1. bare TiN(100), WOCl4 adsorbed, 1.16 nm² cell: r2SCAN+rVV10 shortest oxygen–titanium distance, from the molecule to the surface 2.01 Å, shortest tungsten–nitrogen distance, from the molecule to the surface 2.14 Å, shortest chlorine–titanium distance, from the molecule to the surface 2.42 Å, largest W-Cl bond stretch on adsorption 12 %, adsorbate net charge from Bader analysis -1.30 e
2. an O vacancy near the interface of Si4O5N2 on Si(001), 0.3 Å into the amorphous Si4O5N2 from interface 1, at a site bonded to 2 Si: HISS (remark: one site in one model; shallow levels aren't counted) stable charge state throughout the Si band gap 0.00 e